First-principles data

When Mg2Te3O8 in C2/c is calculated with hybrid DFT (HSE06), the calculated least direct gap is 4.96 eV, the calculated band gap with spin-orbit coupling is 4.90 eV, the density is 4.84 g/cm³ and the energy above competing phases is -28 meV/atom. When Al3 In3 O16 Si5 in No. 1 is calculated with r2SCANh, the energy of formation is -2.8 eV per atom. When Cu1 Hf1 In1 O4 in No. 160 is calculated with DFT (r2SCAN), the volume is 14 Å³ per atom. When CaIr2Al in Fm-3m is calculated with a learned potential, which relaxed it where DFT didn't, the volume, as a learned potential alone relaxes it is 15.83 Å³ per atom, the formation energy, as a learned potential alone relaxes it is -0.282 eV per atom and the energy above rivals, as a learned potential alone relaxes it is 385 meV per atom. When Cu2 Ge1 Mg1 in No. 225 is calculated with DFT (r2SCAN), the width of the hyperbolic range of photon energy is 0.00 eV, the chroma C* is 8, the lightness L* is 83, the redness a* is -1, the yellowness b* is -8 and the least plasma energy over polarisations is 4.97 eV. When In2 Y1 in No. 194 is calculated with DFT (r2SCAN), the energy of formation is -0.5 eV per atom. When Bi2 Se5 Sn2 in No. 12 is calculated with hybrid DFT (HSE06), the calculated band gap is 0.4 eV. When Ga1 Re2 in No. 194 is calculated with DFT (r2SCAN), the energy of formation is -0.1 eV per atom.